Simulation summary

At the r2SCAN meta-GGA level, technetium on the magnesium site (TcMg) in MgO (magnesium monoxide) (net spin 3 μB at charge +2 and 2 μB at charge +1) (remark: such values missed their lab check) shows a ΔE_rel at q = +2, initial geometry q = +1 of 1.12 eV, a Huang–Rhys factor in charge state +2, starting from the geometry of charge state +1 of 14, an effective phonon energy at charge +2, +2/+1 configuration coordinate of 76 meV, a ΔE_rel at q = +1, initial geometry q = +2 of 1.13 eV, a Huang–Rhys factor in charge state +1, starting from the geometry of charge state +2 of 14 and an effective phonon energy at charge +1, +2/+1 configuration coordinate of 75 meV. According to HISS, Mn on Si's site in 3C-SiC [F-43m] (net spin 4 μB at charge -1 and 5 μB at charge -2) (remark: such values missed their lab check) has a ΔE_rel at q = -1, initial geometry q = -2 of 0.34 eV, a Huang–Rhys factor in charge state -1, starting from the geometry of charge state -2 of 4.4, an effective phonon energy at charge -1, -1/-2 configuration coordinate of 70 meV, a ΔE_rel at q = -2, initial geometry q = -1 of 0.38 eV, a Huang–Rhys factor in charge state -2, starting from the geometry of charge state -1 of 4.8 and an effective phonon energy at charge -2, -1/-2 configuration coordinate of 74 meV. According to DD-r2SCAN, rhodium on the indium site (RhIn) in InP (indium monophosphide) (net spin 1 μB at charge +1 and 2 μB at charge 0) (remark: the spin is unsure; such values missed their lab check) has a ΔE_rel at q = +1, initial geometry q = 0 of 0.16 eV, a Huang–Rhys factor in charge state +1, starting from the geometry of charge state 0 of 10, an effective phonon energy at charge +1, +1/0 configuration coordinate of 14 meV, a ΔE_rel at q = 0, initial geometry q = +1 of 0.18 eV, a Huang–Rhys factor in charge state 0, starting from the geometry of charge state +1 of 11 and an effective phonon energy at charge 0, +1/0 configuration coordinate of 15 meV. At the HSE06 hybrid DFT level, F on Se's site in 2H-WSe2 [P63/mmc] (remark: unreliable, as a larger cell changes the relaxation energy greatly; this method missed its lab check on levels) shows a Franck–Condon relaxation energy on electron trapping by the +1 charge state of 0.53 eV.